Simulation summary

| crystal | case | method | remark | ε(+1/0) − E_VBM, Si [eV] |
|---|---|---|---|---|
| SiO2 on a Si(001) substrate (model #2) | Si dangling bond (backed by three Si, a model of the Pb1 centre) near the interface, 1.1 Å into the Si from interface 2 | HISS | one site in one model; the same calculation in HSE06 failed its lab check | 0.15 |